Simulation summary

At the harmonic transition-state theory on RPBE//rev-vdW-DF2 level, scission of surface-bound Al(CH3)2 into surface-bound Al(CH3) and CH3 on Cu(111) shows a log10 of the forward rate constant in s⁻¹ (200 °C) of 4.3, a log10 of the forward rate constant in s⁻¹ (300 °C) of 5.6, a log10 of the forward rate constant in s⁻¹ (400 °C) of 6.5 and a log10 of the backward rate constant in s⁻¹ (300 °C, per site at unit coverages) of 10.4. According to harmonic transition-state theory on r²SCAN+rVV10//rev-vdW-DF2, the reaction Rh(cod)(Cp)* + O* → Rh(Cp)* + cyclo[CH(O)CH2CH2CHCHCH2CH2CH]* on Rh(111) (cod: 1,5-cyclooctadiene) (remark: the same calculation in rev-vdW-DF2 missed its lab check on barriers; the path may rise further; only an estimate, as no saddle converged; the slab's lower magnetic state isn't used) has a log10 of the forward rate constant in s⁻¹ (200 °C, per site at unit coverages) of 0.9, a log10 of the forward rate constant in s⁻¹ (300 °C, per site at unit coverages) of 2.9, a log10 of the forward rate constant in s⁻¹ (400 °C, per site at unit coverages) of 4.3 and a log10 of the backward rate constant in s⁻¹ (300 °C, per site at unit coverages) of -3.7.